First-principles data

When a free-standing (101) slab of monoclinic (P21/c) Hf0.5Zr0.5O2 with 3 cation layers (Hf and Zr in alternate planes, bare) is calculated with r²SCAN+rVV10 (remark: not checked against measurements; the film left that phase as it relaxed, and what it became depends on the search), the mean bond length of O bound to 2 cations (at the face with the lower vacuum level) is 1.96 Å, the mean Bader charge of O bound to 2 cations (at the face with the lower vacuum level) is -1.21 e, the mean bond length of O bound to 3 cations (at the face with the lower vacuum level) is 2.14 Å, the mean Bader charge of O bound to 3 cations (at the face with the lower vacuum level) is -1.33 e, the mean bond length of O bound to 4 cations (at the face with the lower vacuum level) is 2.22 Å and the mean Bader charge of O bound to 4 cations (at the face with the lower vacuum level) is -1.38 e.
When an unsupported 8-cation-layer (101) slab cleaved from ferroelectric o-HfO2 (Pca21) (polar axis c, with 1 × (F⁻ added on the positive face and H⁺ added on the negative face) per 36 Å² cell) is calculated with r²SCAN+rVV10 (remark: not checked against measurements), the mean bond length of O bound to 2 cations (at the polarization's negative face) is 1.97 Å, the mean Bader charge of O bound to 2 cations (at the polarization's negative face) is -1.25 e, the mean bond length of O bound to 3 cations (at the polarization's negative face) is 2.13 Å, the mean Bader charge of O bound to 3 cations (at the polarization's negative face) is -1.32 e, the mean bond length of OH bound to 2 cations (at the polarization's negative face) is 2.22 Å and the mean Bader charge of OH bound to 2 cations (at the polarization's negative face) is -0.70 e.